{"formula": "Nb2VAu9", "sg": "P-3m1", "xc": "DFT-HSE06", "remark": "doubtful: the cell and its end members may not have kept one structure", "excess enthalpy over a mechanical mixture of Pm-3m VAu3 and Pm-3m NbAu3 [meV/atom]": -76.15}
{"formula": "NbV2Au9", "sg": "P-3m1", "xc": "DFT-HSE06", "remark": "doubtful: the cell and its end members may not have kept one structure", "excess enthalpy over a mechanical mixture of Pm-3m VAu3 and Pm-3m NbAu3 [meV/atom]": -41.12}